Compound, Symmetry, Case, Theory, Remark, Result
amorphous Si3N4 with 4.3 NH2 and 4.3 NH per nm², -, "surface N atom (bonded to 3 Si; 3.6 Å below the adsorbate-free surface's top heavy atom) beside intact adsorbed BuNH2, coverage 0.86 per nm²", r2SCAN on r2SCAN+rVV10 geometries, "one small patch, and a learned potential made the glass; the surface is metastable, as it has a lower form; a bond of the surface opens", "Bader atomic charge q(N) in the electronic ground state -2.28 e; Bader charge on N in the core-hole state, including the charge of the hole -1.71 e"
clean α-Al₂O₃(0001) surface, -, "N atom (bonded to 2 N, and to Al of the surface) of intact adsorbed benzotriazole, adsorbed at a surface density of 0.73 × 10¹⁴ per cm²", r2SCAN on r2SCAN+rVV10 geometries, -, "Bader atomic charge q(N) in the electronic ground state -0.35 e; Bader charge on N in the core-hole state, including the charge of the hole -0.55 e; ΔN_Bader of the adsorbate (core-hole state minus ground state, overestimates charge transfer) 0.10"
"Si(100)-(2×1), with one NH2 and one H on each dimer, and every NH2 on the same side of the row", -, "surface N atom (bonded to H and Si, and to Hf of the adsorbate; level with the adsorbate-free surface's top heavy atom) beside the adsorbed product of the step N-H* + HfCl4 → N-HfCl3* + HCl, coverage 0.85 per nm²", r2SCAN on r2SCAN+rVV10 geometries, the product may have lower forms, "Bader atomic charge q(N) in the electronic ground state -1.76 e; Bader charge on N in the core-hole state, including the charge of the hole -1.46 e"
wurtzite aluminum nitride, -, "Va_N-Mg_Al pair, charge 0, atom: N with 3 Al at 1.84 to 1.85 Å and 1 Mg at 2.01 Å, 2.0 Å from the defect", DFT (r2SCAN), the vacancy's electrons may be shared out unevenly, ground-state q_Bader(N) -2.37 e; N Bader charge variation ΔQ with respect to the perfect lattice 0.03 e
wurtzite gallium(III) nitride, "P6₃mc, no. 186", "Oᵢ, in the q = 0 charge state", DFT (r2SCAN), -, Bader atomic charge at a single N site (distance to defect centre: 4.5 Å) -1.63 e
sinoite (disilicon dinitride oxide), -, "Va_Si-F_O pair, in the q = -3 charge state", DFT (r2SCAN), -, mean Bader charge on 2 N atoms at 2.3 Å from the defect centre -2.21 e; Bader atomic charge at a single Si site (distance to defect centre: 2.4 Å) 3.13 e; Bader atomic charge at a single N site (distance to defect centre: 2.4 Å) -2.21 e; Bader atomic charge at a single Si site (distance to defect centre: 3.0 Å) 3.10 e; Bader atomic charge at a single Si site (distance to defect centre: 3.2 Å) 3.10 e; mean Bader charge on 2 N atoms at 3.2 Å from the defect centre -2.31 e
"bare TiN(111), ending in Ti", -, surface N atom (bonded to 6 Ti; 1.1 Å below the surface's top heavy atom; one of 12 alike), r2SCAN on r2SCAN+rVV10 geometries, -, "Bader atomic charge q(N) in the electronic ground state -1.89 e; Bader charge on N in the core-hole state, including the charge of the hole -1.55 e"
amorphous SiO₂ bearing 4.1 OH groups per square nanometer, -, "N atom (in C16H41HfN4; bonded to H, 2 C and Hf; donating an H bond to O) of reacted Hf(NEt2)4 (turned into C16H41HfN4 (with H from the slab, on O)), adsorbed at a surface density of 0.34 × 10¹⁴ per cm²", r2SCAN on r2SCAN+rVV10 geometries, "one small patch, and a learned potential made the glass; the surface is metastable, as it has a lower form; other products may be lower", "Bader atomic charge q(N) in the electronic ground state -1.18 e; Bader charge on N in the core-hole state, including the charge of the hole -1.20 e; ΔN_Bader of the adsorbate (core-hole state minus ground state, overestimates charge transfer) 0.06"
amorphous HfO₂ bearing 6.7 OH groups per square nanometer, -, "N atom (bonded to N and O) of intact adsorbed N2O, adsorbed at a surface density of 0.84 × 10¹⁴ per cm²", r2SCAN on r2SCAN+rVV10 geometries, "one small patch, and a learned potential made the glass; less sure, as electrons probably drifted into a level that the hole pulls down", "Bader charge on N in the core-hole state, including the charge of the hole -0.35 e; ΔN_Bader of the adsorbate (core-hole state minus ground state, overestimates charge transfer) 0.51"